DFT results

According to rSCAN, BaLuCuAlO5 in P4mm, No. 99 (same cell size and shape as BaLuCuFeO5) has a near-Fermi-level density of states (DOS, window half-width ≈ 0.2 eV) of 0.086 states/eV per atom.